Calculated properties

At the hybrid DFT (HSE06) level, interstitial O in amorphous InGaZnO4 (cooled at 270 K/ps) (at a site where it rests at charge 0 as a peroxide ion, with O bonded to In at 2.16 Å, In at 2.19 Å, Zn at 2.37 Å, and O bonded to Zn at 1.96 Å, Zn at 2.06 Å) (remark: a learned potential made the glass; not checked against measurements, and a related check on crystals missed; the RPA puts such levels lower in energy; one site in one model) shows a transition level (0/2-) below E_c of 0.89 eV.
At the HSE06 on r2SCAN geometries level, the metal atom (of those within 4 Å) whose 1s level changes most at interstitial H (charge +1) in amorphous In-Ga-Zn oxide (In:Ga:Zn = 1:1:4) (remark: such values missed their lab check; a learned potential made the glass; some sites include a lasting rearrangement of the glass) shows a mean absolute ⁶⁷Zn quadrupolar coupling constant C_Q over 8 sites where that atom is Zn of 24.8 MHz, a ⁶⁷Zn NMR quadrupolar coupling magnitude abs(C_Q), lowest of 8 Zn sites of 7.3 MHz, a ⁶⁷Zn C_Q magnitude (max of 8 Zn sites) of 57.3 MHz and a 1σ spread in the magnitude of C_Q(⁶⁷Zn) across 8 Zn sites of 15.2 MHz.
According to r2SCAN+rVV10, the rearranged fluorinated β-Ga2O3(010) surface (terminal and bridging F) at an adsorbed HF coverage of 1.5 nm⁻² (cell area 1.37 nm²) (remark: a rebuilt layer, which a real surface needn't reach) has an average Bader charge, before surface modification, on surface Ga atoms that receive 1 added F of 2.05 e, an avg. Bader partial charge, surface Ga carrying 1 added F, after modification of 2.12 e, a mean bond distance ⟨r⟩ before surface treatment for the surviving backbonds to F and O of a surface Ga atom to which the treatment attaches 1 new F of 1.927 Å and a mean bond distance ⟨r⟩ after surface treatment for the surviving backbonds to F and O of a surface Ga atom with 1 newly attached F of 2.045 Å.
At the DFT (r2SCAN) level, a Ga dopant on a Ti site (Ga_Ti) in rutile TiO2 [P4_2/mnm, No. 136] shows a QTAIM charge of the Ga atom with the defect in the +1 charge state of 2.06 e and a QTAIM charge of the Ga atom with the defect in the -1 charge state of 2.06 e.
According to ωB97M-V//ωB97X-D3(BJ), the gas-phase silylation Pt(MeCp)(CH3)3 + Si2H6 → Pt(MeCp)(SiH3)(CH3)2 + SiH3CH3 has an Eckart tunneling correction factor for the highest transition state at 100 °C of 1.1, an Eckart tunneling correction factor for the highest transition state at 200 °C of 1, an Eckart tunneling correction factor for the highest transition state at 300 °C of 1 and an Eckart tunneling correction factor for the highest transition state at 400 °C of 1.
According to r2SCAN (VASP), Sc substituting for Au at an intrinsic stacking fault (ISF) on (111) in Au [Fm-3m, No. 225] (remark: not checked against measurements) has an E_seg at the site nearest the fault plane, negative for binding of 0.021 eV and a ΔE_seg (most favorable site near the fault, negative = segregation favored) of -0.006 eV.
According to r2SCAN+rVV10, a single Ni adatom on Ti(0001) (remark: this method missed its lab check on metal adatoms) has an E_ads (vs. isolated atom, negative = bound) of -4.484 eV.
At the r2SCAN-D4//ωB97X-D3(BJ) level, the gas-phase oxygen atom transfer reaction Co(CO)3 + N2O → CoO(CO)3 + N2 (remark: the same calculation in ωB97M-V missed its lab check on activation energies; a lower saddle may exist) shows an activation enthalpy ΔH‡ at 298 K (quartet pathway, relative to isolated reactants) of 143.6 kJ mol⁻¹.
At the r2SCAN ΔSCF on r2SCAN+rVV10 geometries level, a Si atom (bonded to 2 Cl, and to O of the surface) of intact adsorbed SiCl2 on amorphous SiO2 with 4.1 OH per nm² (coverage 0.69 per nm²) (remark: not checked against measurements; one small patch, and a learned potential made the glass; the surface is metastable, as it has a lower form; at best metastable, as a reacted form is lower) shows a Si 2p3/2 binding energy shift relative to Si bonded to 2 Cl in gas-phase SiCl2 of -1.38 eV, a Si 2p3/2 CLS in the initial-state approximation, relative to Si bonded to 2 Cl in an isolated SiCl2 molecule of -0.55 eV and a final-state relaxation contribution to the Si 2p3/2 chemical shift from silicon bonded to 2 chlorine atoms in the free SiCl2 molecule of -0.83 eV.
According to scalar-relativistic CCSD(T), an isolated pair of neutral P and Ti atoms (lowest electronic state found, relative to the separate atoms) (remark: not checked against measurements) has an energy relative to the separated atoms at R = 1.8 Å of -1.028 eV.
At the DFT (r2SCAN) level, an unsupported (100) film with a thickness of 0.76 nm, made of Rh [Fm-3m, No. 225] (4-atomic-layer slab, ordered N adsorption on the top side at a coverage of 6.9 × 10¹⁴ atoms/cm², conduction along [011] at 300 K) (remark: not checked against measurements) shows a conductance per unit width in the ballistic limit (Fermi energy shifted by -0.2 eV) of 13.4 G₀/nm, a conductance per unit width in the ballistic limit (Fermi energy shifted by -0.1 eV) of 14.3 G₀/nm, a conductance per unit width in the ballistic limit (Fermi energy shifted by +0.1 eV) of 11.5 G₀/nm and a conductance per unit width in the ballistic limit (Fermi energy shifted by +0.2 eV) of 12.2 G₀/nm.
At the TASK on r2SCAN geometries level, the R3m phase of InGaZnO4 with lutetium impurities occupying 6.25% of the zinc lattice sites (7.7×10²⁰ per cm³) (crystalline, separate Ga and Zn layers, periodic dopants (q = 0), undoped r2SCAN cell, w/o SOC) (remark: not checked against measurements) shows an rms electron–impurity matrix element times supercell volume at momentum transfer 0.60 Å⁻¹, 1.09 eV from the band edge of 11 eV Å³.
At the binary-encounter-Bethe (BEB) theory on Hartree-Fock orbitals with an ωB97M-V threshold level, gaseous Nb(NH2)5 (name: pentaamidoniobium) (remark: not checked against measurements; Hartree-Fock's electronic state may differ from DFT's) shows a total electron impact ionisation cross-section at 70 eV of 17.7 Å², a total electron impact ionisation cross-section at 100 eV of 17.5 Å², a total electron impact ionisation cross-section at 200 eV of 14.1 Å², a total electron impact ionisation cross-section at 500 eV of 8.41 Å² and a total electron impact ionisation cross-section at 1000 eV of 5.13 Å².
At the ωB97X-D3(BJ) level, gaseous Zr(NH2)(NMe2)⁺ (doublet, cation of: amido(dimethylamido)zirconium) shows a zero-point energy of 2.894 eV.
According to transition-state theory on r2SCAN+rVV10, the reaction Si-O + H2O → Si-OH + H-O of one molecule with one Si-O bond in amorphous Al2SiO5 (at one 1.57 Å bond picked for a low transition state, with the attacked Si bonded to 4 O, and the leaving O to 1 Si and 1 Al at an angle of 147° to the bond) (remark: not checked against measurements; a learned potential made the glass; other bonds change too; the search is unsure in glasses with a metal; includes the molecule's move from another atom, where it may react more easily; the attacked bond doesn't fully break; no tunnelling or back reaction) has a log10(k/s⁻¹) at 400 °C, with the molecule already next to the bond of 8.1 and a log10(k/s⁻¹) at 900 °C, with the molecule already next to the bond of 10.2.
At the rev-vdW-DF2 level, the reaction cyclo[CH2CH2CH2CH2CH]* → cyclo[CH2CH2CH2CHCH]* + H* on Ni/Si-terminated NiSi(010) (axes b < a < c) (remark: this method missed its lab check) shows a reaction barrier measured from the adsorbed reactant of 1.03 eV.